Calculated properties

Calculations on Mg3HgZn4Se8 (P3m1) with SevenNet-l3i5 (machine-learned potential) yield a formation energy of -0.8 eV/atom.

Calculations on Ru2CoNiSi4 (Cmmm) with LDA (remark: doubtful: it includes the strain energy of another functional's geometry) yield a formation energy of -0.5 eV/atom.

With rVV10, we obtain for C2H2Cl4 (P21/c) a formation energy of -0.3 eV/atom.

With r2SCAN-L, we obtain for Lu4PAsSb2 (P2/m) (remark: doubtful: it includes the strain energy of another functional's geometry) a formation energy of -1.4 eV/atom.

With MS-PBEl, we obtain for Hf2NbTe6 (P-31c) (remark: doubtful: it includes the strain energy of another functional's geometry) a formation energy of -0.7 eV/atom.

Calculations on MgVRh2 (Fm-3m) with r2SCAN yield a formation energy of -0.5 eV/atom.

Calculations on Nb4Ni (Fmmm) with SevenNet-0 (machine-learned potential) yield a formation energy of 0.0 eV/atom.

With TM, we obtain for Rb4SnPb3Br12 (I4/m) (remark: doubtful: it includes the strain energy of another functional's geometry) a formation energy of -1.4 eV/atom.

Calculations on CuPt (Pmma) with RPA@r2SCAN (remark: doubtful: it includes the strain energy of another functional's geometry) yield a formation energy of -0.1 eV/atom.

With PBEsol, we obtain for KSc2Br6 (P-31m) a formation energy of -1.8 eV/atom.

With PBEsol, we obtain for MgCuP (P4/nmm) a formation energy of -0.5 eV/atom.

With PBEsol, we obtain for YAl6BN8 (P3m1) a formation energy of -1.2 eV/atom.